LaBi8Fe7(BO3)16 (R-3) | r2SCAN+U | volume: 11.1 Å³/atom
SnMoO4F2 (P-1) | r2SCAN+rVV10 | volume: 13.0 Å³/atom
Na2TaW5N8 (P63/mmc, No. 194) | r2SCAN | volume: 10.5 Å³/atom
ordered Ge0.5Si0.5S2 (I-4, No. 82) | r2SCAN | volume: 23.3 Å³/atom